{"formula": "tetragonal SnZn2AuBa", "sg": "I4mm", "xc": "vdW-DF-C09", "computed band gap [eV]": 0.00}
{"formula": "tetragonal Ga5AlCo4Pt2", "sg": "I4/mmm", "xc": "DFT-PBEsol", "formation enthalpy [eV per atom]": -0.43}
{"formula": "tetragonal Pt2Si", "xc": "TPSS", "DOS near EF (about ±0.4 eV) [states/eV per atom]": 0.274}
{"formula": "tetragonal Cu2Mg2La", "sg": "I4/mmm", "xc": "MS1", "remark": "doubtful: the cell isn't fully relaxed", "formation enthalpy [eV per atom]": -0.16}
{"formula": "rock salt GaN", "sg": "Fm-3m", "case": "uniaxial strain ε = +2% along [001]", "xc": "PET-OMAD-S (machine-learned potential)", "strain energy [meV/atom]": 2.684, "longitudinal stress in uniaxial tension (+) or compression (−) [GPa]": 4.415}
{"formula": "Zr2Pt2SnSi", "sg": "R3m", "case": "on the lattice of Zr2Pt2GeSi", "xc": "GLLB-SC", "computed direct gap Eg,dir [eV]": 1.822}
{"formula": "tetragonal Ga3CdCa", "sg": "I-4m2", "xc": "DFT-PBEsol", "elastic stiffness constant C33 [GPa]": 130.7, "elastic stiffness constant C44 [GPa]": 35.22, "Hill-averaged Poisson ratio": 0.262, "longitudinal sound velocity vl (polycrystalline) [km s⁻¹]": 4.159, "polycrystalline shear wave velocity [km s⁻¹]": 2.362, "elastic-constant Debye temperature TD [K]": 285.8}
{"formula": "chalcopyrite InCuSe2", "case": "uniaxial strain ε = -0.8% along [110]", "experiment": "unstrained InCuSe2 (I-42d): thermal conductivity = 3.7 W/(m K) (298 K); unstrained InCuSe2 (chalcopyrite, I-42d): thermal conductivity = 0.086 W/(cm K), thermal conductivity = 0.09 W/(cm K)", "xc": "PET-MAD-S 1.6 (machine-learned potential)", "mean κ_lat (T = 300 K) [W/m·K]": 6.072, "κ_lat ⊥ c at 300 K [W/m·K]": 5.950, "lattice contribution to the c-axis thermal conductivity at 300 K [W/m·K]": 6.317, "direction-averaged lattice contribution to the thermal conductivity at 300 K with every element isotopically pure [W/m·K]": 6.106}
{"formula": "tetragonal ordered Cs0.5Rb0.5Au", "sg": "P4/mmm", "xc": "DFT-r2SCAN", "lowest q = 0 optical phonon frequency ν_opt (minus sign if imaginary) [cm^-1]": 37.80}
{"formula": "rhombohedral ordered CaSe0.25Te0.75", "sg": "R3m", "xc": "PET-OMat-S (machine-learned potential)", "remark": "without LO-TO splitting", "highest-frequency Γ mode without LO–TO splitting [cm^-1]": 226}
{"formula": "rhombohedral CuSbF6", "sg": "R-3", "xc": "DFT-HSE06", "computed band gap [eV]": 0.00}
{"formula": "tetragonal WZrGeSi3", "sg": "P4mm", "xc": "DFT-HSE06", "computed band gap [eV]": 0.00}
{"formula": "orthorhombic ScKRbF5", "sg": "Pmmm", "xc": "DFT-PBEsol", "mean atomic volume [Å³ per atom]": 19.4}
{"formula": "NaAgYInI6", "sg": "R3", "xc": "DFT-r2SCAN", "formation enthalpy [eV per atom]": -1.23}
{"formula": "triclinic Bi3SbS4Br4", "sg": "P1", "case": "+2.4% biaxial strain parallel to (100)", "xc": "SevenNet-0+D3(BJ) (machine-learned potential)", "lowest q = 0 optical phonon frequency ν_opt (minus sign if imaginary) [cm^-1]": 27.37}
{"formula": "cubic K6OTe2", "sg": "Fm-3m", "xc": "DFT-r2SCAN", "maximum zone-centre vibrational frequency of the computational cell [cm^-1]": 337.3}